| compound | space group | system | theory | remark | result |
|---|---|---|---|---|---|
| polar Pca2₁ phase of HfO2 with 3.12 cat.% Mg and compensating vacancies on 1.56% of O sites | - | (111) film at +2% biaxial strain, one quasi-random Hf31MgO63 cell, uniform polarization reversal with the polar and spacer layers swapping roles | r2SCAN meta-GGA | the same calculation in r2SCAN+rVV10 missed its lab check; another path to the same state is lower; real films switch at far lower fields | intrinsic coercive field from the path's steepest slope (forward) 10.3 MV/cm; intrinsic coercive field from the path's steepest slope (backward) 8.4 MV/cm |
| the reaction SiFN(CH3)2* → N(CH3)2* + SiF* on Si-terminated Mo3Si(110) | - | - | RPBE//rev-vdW-DF2 | not checked against measurements | reaction energy (each species adsorbed separately) 0.34 eV |
| 2H-AlN | - | As at the Al position, charge -3, spin 1/2, about C1 symmetry, nucleus: N with 4 Al at 1.81 to 2.04 Å, 2.42 Å from the atom with the most spin | HSE06 hybrid DFT | this charge is never the stable one | isotropic ¹⁴N hyperfine coupling a 5.58 MHz; axial ¹⁴N hyperfine coupling b (A∥ = a + 2b) 2.16 MHz; quadrupole coupling eQVzz/h of ¹⁴N 0.35 MHz; field-gradient asymmetry η 0.42; net spin on the atom (in its Voronoi cell) 0.040 electrons; net s spin on the atom (in its PAW sphere) 0.002 electrons |
| Mn + I system (two neutral atoms in free space) | - | lowest electronic state found | scalar-relativistic r2SCAN | - | highest occupied orbital energy (2.2 Å apart) -4.45 eV |
| monoclinic ZrO2 | P21/c, monoclinic | diffusion of interstitial Ga, path: the lowest for long-range travel along one line, charge +1 | r2SCAN meta-GGA | a rival form or path lies close; not checked against measurements | lowest principal value of the saddle's elastic dipole less the ground state's orientation average (positive if it expands the crystal) 0.0 eV; middle principal value of the saddle's elastic dipole less the ground state's orientation average (positive if it expands the crystal) 14.3 eV; highest principal value of the saddle's elastic dipole less the ground state's orientation average (positive if it expands the crystal) 17.9 eV |
| diamond cubic Si | Fd-3m | interstitial Re, net spin 1 μB at charge 0 and 2 μB at charge -1 | r2SCAN meta-GGA | the spin is unsure; such values missed their lab check | emission width at 0 K (hole capture at charge -1) 0.06 eV |
| Y3GaC | Pm-3m, cubic | r2SCAN structure | LAK | its Fermi surface is small, so slight doping could change this greatly | ballistic conductance per area (across the (001) plane) 0.0331 ×10¹⁵ S/m²; ballistic conductance per area (across the (110) plane) 0.0303 ×10¹⁵ S/m²; ballistic conductance per area (across the (111) plane) 0.0307 ×10¹⁵ S/m² |
| a-SiO2 (4.1 OH/nm²) | - | reaction O-[C3H9Si]* + AlCl3 → O-AlCl2* + [C3H9Si]Cl at a full inhibitor layer of (dimethylamino)trimethylsilane (bound by SiMe3(NMe2) + H* → SiC3H9* + C2H7N; 2.8 per nm²), less one molecule per cell,, 1.45 nm² cell, gas at 10 Pa | transition-state theory on rev-vdW-DF2//r2SCAN+rVV10 | not checked against measurements; one patch of a glass that a learned potential made; the slab has a lower form; with estimated vibrations | log10 of the net rate per site in s⁻¹, ignoring competing reactions (150 °C) -5.7; log10 of the net rate per site in s⁻¹, ignoring competing reactions (250 °C) -3.3; log10 of the net rate per site in s⁻¹, ignoring competing reactions (350 °C) -2.9 |
| Cl-covered Si0.75Ge0.25(001)-2×1, coherently strained to Si (−1.0% in-plane strain) | - | reaction SiH4(g) + Cl* → H* + SiH3Cl(g) (exchange with a surface group; the two bonds swap partners) at a surface Si atom, 2.36 nm² cell | rev-vdW-DF2//r2SCAN+rVV10 | not checked against measurements; includes a rearrangement after desorption; one random arrangement of the alloy | desorption energy of the gaseous product -0.07 eV |
| the gas-phase dissociative electron attachment e⁻ + Zr(OEt)4 → Zr(OEt)3 + OEt⁻ | - | - | r2SCAN-D4//ωB97X-D3(BJ) | not checked against measurements | thermochemical threshold energy at 0 K 3.09 eV |
| L21 Cu2ZrIn | - | r2SCAN structure | LAK | - | ballistic conductance per area (across the (001) plane) 0.527 ×10¹⁵ S/m²; ballistic conductance per area (across the (110) plane) 0.562 ×10¹⁵ S/m²; ballistic conductance per area (across the (111) plane) 0.598 ×10¹⁵ S/m² |
| 4H-SiC | P63mc | Cr on C's site, 4H polytype, quasi-cubic (k) C site, charge +1, 3 unpaired electrons, Cr relaxed off the site, like an interstitial beside a vacancy | r2SCAN meta-GGA | - | distance from Cr to Si (the 4th nearest Si among the neighbors of Cr and of its starting site) 3.03 Å; stretching force constant between Cr and Si (the 4th nearest Si among the neighbors of Cr and of its starting site) -1.6 eV/Å² |
| a free-standing (110) film of 8 cation layers cut from monoclinic (P21/c) Hf0.5Zr0.5O2 | - | Hf and Zr in alternate planes, with 3 × (O replaced by 2 F) on each face per 38 Å² cell | r2SCAN+rVV10 | not checked against measurements | mean bond length of F bound to 1 cation (at the face with the lower vacuum level) 1.88 Å; mean Bader charge of F bound to 1 cation (at the face with the lower vacuum level) -0.65 e; mean bond length of F bound to 2 cations (at the face with the lower vacuum level) 2.17 Å; mean Bader charge of F bound to 2 cations (at the face with the lower vacuum level) -0.76 e; mean bond length of O bound to 3 cations (at the face with the lower vacuum level) 2.08 Å; mean Bader charge of O bound to 3 cations (at the face with the lower vacuum level) -1.27 e |
| Mg-Ti co-doped wurtzite AlN with 8.33% Mg and 8.33% Ti on the cation sites | - | stress-free, one quasi-random Al40Mg4Ti4N48 cell | DFT (PBEsol) | - | static permittivity perpendicular to c (at fixed strain) 9.13; static permittivity along c (at fixed strain) 11.77 |
| Sb-doped 3C-SiC (F-43m, 7.6×10²⁰ cm⁻³, 1.56% of Si sites substituted) | - | periodic array of neutral dopants, at the undoped r2SCAN lattice, no spin-orbit coupling | TASK on r2SCAN geometries | the same calculation in HSE06 missed its lab check | theoretical change in the band gap on doping (between the host-like band edges) -0.030 eV |
| amorphous Ga-Zn-O with Ga:Zn = 2:1 | - | Ga atom (neighbours O at 1.87, 1.87 and 1.87 Å; nearest metal Ga at 2.75 Å; 4.92 Å from the defect) with the most spin in its sphere at an O vacancy (charge +1; the missing O was bonded to 3 Ga; nearest metals Ga at 1.5 Å, Ga at 2.2 Å, Ga at 2.6 Å, Zn at 3.3 Å and Ga at 3.3 Å) | LAK on r2SCAN geometries | a learned potential made the glass; this form is never the stable one in HSE06 | net s spin on the atom (in its PAW sphere) 0.081 electrons; net p spin on the atom (in its PAW sphere) 0.095 electrons; net d spin on the atom (in its PAW sphere) 0.011 electrons |
| bare W(110) | - | reaction MoO2Cl2 → MoOCl2* + O* at a full inhibitor layer of butylphosphonic acid (bound by BuPO3H2 → PC4H10O3* + ½ H2; 5.4 per nm²), 1.48 nm² cell, gas at 10 Pa | transition-state theory on r2SCAN+rVV10 | not checked against measurements; a higher saddle may lie on the way; from a constrained structure, not a true saddle; other bonds change too; the adsorbed precursor is ionized, so this holds only at about one per cell; the inhibitors move aside, over an unknown barrier; the top may be a constrained point on the way into the layer; with estimated vibrations | Arrhenius activation energy of the reaction from the adsorbed state (400 °C) 1.81 eV; log10 of the prefactor of the reaction from the adsorbed state in s⁻¹ (400 °C) 12.0; log10 of the rate constant of the reaction from the adsorbed state in s⁻¹ (400 °C) -1.5; log10 of the forward rate per site in s⁻¹, ignoring the reverse reaction (400 °C) -6.7 |
| GaN | P63mc, hexagonal | aluminum on the gallium site at the undissociated basal-plane screw dislocation, Burgers vector 1/3⟨11-20⟩, line along ⟨11-20⟩, core structure: shuffle set, in the middle of a six-membered ring, one defect per 12.7 Å of line | r2SCAN meta-GGA | - | distance from Al to its nearest atom (in the bulk, charge 0) 1.89 Å; Löwdin charge of Al (in the bulk, charge 0) 1.11 e; relaxation volume (in the bulk, charge 0) -2.0 Å³ |
| Mn substituting for Ti at the coherent interface of C54 TiSi2(001) with O-terminated α-quartz SiO2(0001) | - | one solute atom per 0.59 nm², matched at 1:1 surface cells, rotated by 0.1°, SiO2 strained by -2.9% and -3.4%, with a the shortest axis and c the longest | RPBE | the same calculation in r2SCAN missed its lab check; an idealized interface, with no sites tried inside the SiO2; the fracture surfaces are metastable; the conductor would break within itself first; the bare oxygen-rich face may have a lower form | Rice-Wang change in the work of separation per solute atom (negative if embrittling) (solute on the TiSi2 fracture surface) -0.68 eV |
| In-As bond oxidation in an aqueous medium with Br2 as the oxidizing agent (InAs represented by an In(OH)2(H2O)-AsH2 cluster) | - | 3 further explicit waters, etchant at 1 mol/L, multistep oxidation | LC-ωPBE-D3(BJ)/SMD//B3LYP-D4 | this method missed its lab check; includes the metal's uptake of water; the metal may hold too few waters | Gibbs energy of the reactant complex relative to the separated reactants (25 °C) 13.0 kJ/mol; Gibbs energy of the intermediate relative to the separated reactants (with the bond whole and no new group other than water on the metal after the oxidant has split, 25 °C) -172.2 kJ/mol; Gibbs energy of the product complex relative to the separated reactants (25 °C) -259.0 kJ/mol |
| gaseous Ti(CH3)Br3 | - | - | ωB97X-D3(BJ) | - | dipole moment 1.67 D |
| anatase TiO2 with 1 Zr for Ti in 8 formula units | - | (001) film at +2% biaxial strain, space group P2, the ideal anatase cell's axes a ≤ b | DFT-LDA | the same calculation in PBEsol on the r2SCAN+rVV10 structure missed its lab check | optical permittivity along a 6.52; optical permittivity along b 6.52; optical permittivity along c 6.05 |
| fluorinated wurtzite ZnO(0001), with 5.6 bridging F per nm² | - | surface Zn atom (bonded to 3 O and 2 F; 1.1 Å below the surface's top heavy atom; one of 6 alike) | r2SCAN ΔSCF on r2SCAN+rVV10 geometries | its lab check passed, but had no case like this; the slab has an unscreened polarization field; its calibration, in a metal, may not carry over | core-level Zn 2p3/2 binding energy (from the vacuum level, calibrated to one measured line) 1027.23 eV |
| gaseous SnH3(iPr) | - | name: trihydrido(isopropyl)tin | binary-encounter-Bethe (BEB) theory on Hartree-Fock orbitals with an ωB97M-V threshold | not checked against measurements | peak total electron-impact ionization cross section 13.3 Å²; electron energy at the peak of the ionization cross section 67 eV |